Calculated properties

| formula | symmetry | case | theory | result |
|---|---|---|---|---|
| Ni2InSn | Fm-3m | (110) surface, 6.7 Å film | vdW-DF-C09 | work function 4.4 eV |
| AlGaO6Sc2 | Cm, #8 | substitutional magnesium impurity at the scandium site (Mg_Sc) (4-fold site), dopant: Mg, 12.5% | r²SCAN | lattice constant a 11.84 Å; lattice constant b 3.053 Å; lattice constant c 6.328 Å; mean distance from the doped site to its 4 nearest neighbours 1.954 Å; change in volume per atom -0.295 % |